Computed values

Compound; Symmetry; Method; Second-order elastic constant C11 [GPa]; Second-order elastic constant C12 [GPa]; Second-order elastic constant C13 [GPa]; Second-order elastic constant C22 [GPa]; Second-order elastic constant C23 [GPa]; Second-order elastic constant C33 [GPa]
Ca2(PO4)Cl; Pbcm; r2SCAN; 118; 51.2; 23.6; 168; 43.4; 147